InGaZnO4 (amorphous), In atom (bonded to 6 O; 2.48 Å from the defect) at interstitial H (charge +1; as a hydroxyl; nearest metals Zn at 2.2 Å, Zn at 2.4 Å, In at 2.5 Å, Ga at 2.7 Å and Ga at 2.8 Å) by LAK on r²SCAN geometries (remark: such values missed their lab check, which had only other elements; a learned potential made the glass) => QCC C_Q for In-115 88 MHz
the reaction Ti(CH3)Cl3* + SiH3* → Ti(CH3)Cl2* + SiH3Cl* on Si-terminated C49-TiSi2(021) (axes a < c < b) by harmonic transition-state theory on rev-vdW-DF2 (remark: this method missed its lab check on barriers; the surface itself rearranges; the barrier may be too low, as DFT didn't follow the whole path; DFT didn't follow the whole path) => log10 k_b (s⁻¹ per site, unit coverages) at 300 °C 2.2
gaseous NbEtCl4, name: tetrachloro(ethyl)niobium by ωB97M-V//ωB97X-D3(BJ) (remark: not checked against measurements) => vertical ionization potential 10.16 eV, ionization energy (adiabatic) 8.73 eV, VEA 2.47 eV, EA_adiab 2.90 eV, negative-ion vertical detachment energy 3.13 eV
unsupported 6-cation-layer Hf0.5Zr0.5O2 (100) slab cleaved from the antipolar Pbca phase, layered order with alternate Hf and Zr planes, 10.0 × 5.2 × 5.1 Å reference cell for indices, -3% biaxial lattice strain, no surface passivation by r²SCAN+rVV10 (remark: not checked against measurements; it may have no barrier to the lower form; only metastable) => surface stress component parallel to the 4.91 Å lattice vector (positive = tensile) 4.15 N/m, surface stress ⊥ 4.91 Å cell edge (+ tensile, − compressive) 6.60 N/m, magnitude of the shear component of the surface stress along the 4.91 Å axis 0.59 N/m